Calculated properties

With DFT (r2SCAN), we obtain for a (110) thin film of lanthanum antimonide (≈15 Å thick, La → Gd substitution at the outermost La sites) a magnetic moment of 1.55 μB/atom.
With PET-OMat-S (machine-learned potential), we obtain for the (110) Al5Cu3NiCo surface (space group No. 99) (film thickness 6.2 Å) a surface energy of 1.28 J/m2.
Calculations on a Hf-for-Mg substitution in double perovskite La2MgGeO6 (1 in every 4 substituted) with DFT (r2SCAN) yield a substitution energy of 3.08 eV.
Calculations on a Bi-for-Nb substitution (site 1 of 2) in Nb2GeO6 (space group No. 9) (with 12.5% bismuth) with hybrid DFT (HSE06) yield a lattice constant a of 16.93 Å, a lattice constant b of 4.887 Å, a lattice constant c of 5.590 Å, a mean distance from the doped site to its 6 nearest neighbours of 2.080 Å and a change in volume per atom of 1.301 %.
With DFT (r2SCAN), we obtain for the (100) AlZn2Y2 surface (space group No. 127) (film thickness 10.4 Å) a mean distance to the nearest neighbour of 2.742 Å, a distance between the film's outermost nuclei of 9.048 Å and a shortest distance between two atoms of 2.537 Å.
Calculations on a neutral Ge vacancy (site 3 of 3) in SrGe2 (space group Pnma) (24-atom cell, Ge-rich) with hybrid DFT (HSE06) (remark: doubtful: it includes the strain energy of another functional's geometry) yield a formation energy of 1.26 eV.
Calculations on Pd3Ni7 (space group C2/m) with DFT-PBEsol yield a density of states within about 0.2 eV of the Fermi level of 1.640 states/eV per atom, a spin polarisation near the Fermi level of -79.05 %, a shear modulus (Hill average) of 91.67 GPa, a Young's modulus (Hill average) of 241.1 GPa, a largest spin moment on one atom of 0.749 μB and a Poisson's ratio (Hill average) of 0.315.
Calculations on the (110) Au5ScY4 surface (space group No. 123) (film thickness 9.9 Å) with vdW-DF3-opt2 (remark: doubtful) yield a density of states within about 0.2 eV of the Fermi level of 0.946 states/eV per atom.